Calculated properties

Task: estimate the r2SCAN result for an In atom (bonded to 6 O; 3.68 Å from the defect) at an O vacancy (charge +2; the missing O was bonded to 2 In, 1 Ga and 1 Zn; nearest metals Zn at 2.2 Å, Ga at 2.4 Å, In at 2.4 Å, In at 2.6 Å and Zn at 3.5 Å) in amorphous phase of In-Ga-Zn-O with 2:1:1 cation stoichiometry (remark: not checked against measurements; a learned potential made the glass; without the cell's charged background, about 0.2 eV higher per unit of positive charge; with the core hole its sign may differ).
Answer: initial-state In 1s core-level binding energy shift relative to the In average in the defect-free film -0.11 eV and In 1s binding energy shift in the initial-state approximation, relative to the same atom without the defect 0.18 eV